Computed values

VSe₅ [Cmcm, No. 63] (FM) was studied in r²SCAN+D3(BJ), where its spin polarisation near the Fermi level equals 42.68 % and its largest spin moment on one atom equals 1.289 μB.
Within GGA-PBEsol, calcium pyrotantalate (Ca₂Ta₂O₇) [P2₁, No. 4] (remark: without LO-TO splitting) is found to have a highest zone-center phonon of 886 cm-1.
Within r²SCAN+SOC, CrMo₂O₈ [P3̄m1, No. 164] is found to have a magnetic moment of 0.18 μB/atom.
Ca₄MgTe₅ [R3̄m, No. 166] (external pressure of 3 GPa) was studied in HSE, where its calculated smallest direct gap equals 3.108 eV.
Within r²SCAN+SOC, titanium (Ti) [Pm3̄n, No. 223] is found to have a density of states within about 0.2 eV of the Fermi level of 1.449 states/eV per atom, a largest spin moment on one atom of 0.749 μB and a largest orbital moment on one atom, in size of 0.009 μB.
CsCl-type cobalt monosilicide [Pm3̄m, No. 221] (-4.5% (001) biaxial strain) was studied in MACE-MPA-0 (machine-learned potential), where its energy relative to the unstrained cell equals 14.10 meV/atom and its mean in-plane stress, positive in tension equals -5.031 GPa.
Within LDA, Al3GaSe6 [Cm] (+3% biaxial strain in the (001) plane) is found to have an electron effective mass of 0.25 m_e.
CaSc₂Pt₃ [P4/mmm, No. 123] was studied in MACE-MPA-0 (machine-learned potential), where its lowest optical phonon at the zone centre (negative if imaginary) equals 51.69 cm⁻¹.
Mg2Cd2S3Te [R3m] was studied in LMBJ, where its calculated band gap equals 1.77 eV.
NbVB6 [Cm] was studied in HSE, where its bulk modulus equals 279 GPa.
Within HSE, Gd₂S₂Te [P3̄m1, No. 164] (cell parameters taken from Ac₂S₂Te) is found to have a largest spin moment on one atom of 6.879 μB.
InSc3O6 [Cm] was studied in SevenNet-0 (machine-learned potential), where its bulk modulus equals 137 GPa.
Within G0W0+BSE, Mg₂GaVO₆ [R3, No. 146] is found to have a binding energy of the lowest direct exciton of 0.896 eV, an energy of the lowest bright exciton of 3.417 eV and a refractive index at 589 nm with excitons of 2.136.
PbGeTeO₆ [P6̄c2, No. 188] was studied in GGA-PBEsol, where its bulk modulus equals 111 GPa.
Within PET-OMat-S (machine-learned potential), MnPd₃Ni₁₂ [P4/mmm, No. 123] (remark: without LO-TO splitting) is found to have a highest zone-center phonon of 274 cm-1.
NbTi₂SSe₅ [P3m1, No. 156] was studied in rev-vdW-DF2, where its formation energy equals -1.11 eV/atom.
Within PET-OMAD-S (machine-learned potential), Mg₄La₂PtCd [Amm2, No. 38] is found to have a volume of 24.3 Å³/atom.
LiCuSO₄ [I4̄, No. 82] was studied in GGA-PBEsol, where its calculated band gap equals 1.62 eV.
chromium titanium aluminum carbide (TiCr₂AlC₂) [P6₃/mmc, No. 194] was studied in PBEsol+SOC, where its density of states within about 0.4 eV of the Fermi level equals 0.674 states/eV per atom, its largest spin moment on one atom equals 0.739 μB and its largest orbital moment on one atom, in size equals 0.007 μB.
Ru₃As [Pm3̄n, No. 223] was studied in GGA-PBEsol, where its volume equals 14.0 Å³/atom.
Nb₂Ta₃Mo₄ [P3̄m1, No. 164] (cell parameters taken from Nb₂W₃Mo₄) was studied in HSE, where its density of states within about 0.2 eV of the Fermi level equals 0.594 states/eV per atom.
Ba2Pd2Ag [C2/c] was studied in r²SCAN, where its formation energy equals -0.51 eV/atom.
Within LDA, Hf₅Mn₄Fe [P4/mmm, No. 123] is found to have a density of states within about 0.2 eV of the Fermi level of 1.093 states/eV per atom, a largest spin moment on one atom of 0.002 μB and a spin polarisation near the Fermi level of -39.44 %.
copper manganite (CuMn₂O₄) [Fd3̄m, No. 227] (↑↑↓↓ spin order) was studied in HSE, where its largest spin moment on one atom equals 3.436 μB.